Simulation summary

In2SeS (P3m1), sheet, 2 layers by PBEsol+D3(BJ) (remark: doubtful) -> electron affinity 4.95 eV
(110) B1 magnesium monoxide surface, 16.5 Å thick layer by PBE+D3(BJ) -> electron affinity 2.56 eV [experiment: MgO (Fm-3m): electron affinity = 1 eV]
(010) PbZnS2 surface (Cm), 7.5 Å thick layer by DFT (LDA) (remark: doubtful: the cells may differ in a second way, such as a distortion that only some of them made, so their differences needn't come from the stated change) -> electron affinity 3.60 eV
baddeleyite-type TiO2 (P21/c), (001) surface, 7.5 Å film by DFT-PBE -> electron affinity 4.79 eV [experiment: TiO2 (phase not stated): electron affinity = 4.1 eV]
GeSSe, freestanding sheet by DFT (LDA) (remark: doubtful) -> electron affinity 6.20 eV
w-BN (P63mc), (11-20) surface, 7.6 Å film by HSE06@PBE -> electron affinity 2.07 eV [experiment: BN (cubic, F-43m): electron affinity = -0.3 eV]
NiO8ICl (R3), freestanding sheet, 2-layer-thick film by r2SCAN+rVV10 (remark: doubtful) -> electron affinity 6.81 eV
(11-20) CsLuS2 surface (R-3m), 8.1 Å thick layer by DFT-PBE -> electron affinity 1.74 eV
Ga3P2As (P3m1), (11-20) surface, 3.9 Å film by HSE06@PBE -> electron affinity 3.44 eV
(100) lanthanum copper oxysulfide surface (P4/nmm), 4.0 Å thick layer by DFT-PBE -> electron affinity 2.92 eV
MgWO4 (I41/amd), (110) surface, 7.1 Å film by SCAN -> electron affinity 3.35 eV
(111) antifluorite dipotassium hexachloroplatinate surface, 11.5 Å thick layer by DFT (LDA) -> electron affinity 4.99 eV
(11-20) TlBiSeTe surface (R3m), 4.4 Å thick layer by HSE06@PBE -> electron affinity 3.30 eV
(110) NaLiSe surface (F-43m), 18.4 Å thick layer by DFT (LDA) (remark: doubtful: the cells may differ in a second way, such as a distortion that only some of them made, so their differences needn't come from the stated change) -> electron affinity 2.25 eV
chalcopyrite MgSiN2 (I-42d), (110) surface, 6.5 Å film by PW91 -> electron affinity 2.93 eV
vanadium oxymonochloride (Pmmn), freestanding sheet, thickness 1 layer by LDA+U -> electron affinity 5.10 eV
beta-GaSe (P63/mmc), sheet, 2 layers by PBEsol+D3(BJ)+SOC -> electron affinity 4.03 eV [experiment: GaSe (phase not stated): electron affinity = 3.35 eV]
ZrSe3, sheet by r2SCAN+rVV10 -> electron affinity 4.91 eV
trigermanium tetranitride, film with its surfaces parallel to the (0001) planes, ~8 Å thick, outermost N replaced by Sb by DFT-r2SCAN -> electron affinity 4.47 eV
Ga2TeSe (P-3m1), freestanding sheet, thickness 1 layer by PBE+D3(BJ) (remark: doubtful) -> electron affinity 3.81 eV
low quartz (silicon(IV) oxide), (0001) surface, 9.1 Å thick layer by DFT (LDA) -> electron affinity 4.48 eV [experiment: SiO2 (amorphous): electron affinity = 0.9 eV (298 K)]
BiSbI6 (P312), freestanding sheet, 3-layer-thick film by DFT (LDA) -> electron affinity 4.38 eV
tetragonal SrTiO3 (I4/mcm), (100) surface, 8.3 Å film by DFT-r2SCAN -> electron affinity 3.60 eV [experiment: SrTiO3 (Pm-3m): electron affinity = 3.9 eV]
vacancy-ordered double perovskite cesium hexachlorotellurate(IV) (Fm-3m), (111) surface, 6.2 Å thick layer by DFT-PBEsol -> electron affinity 3.31 eV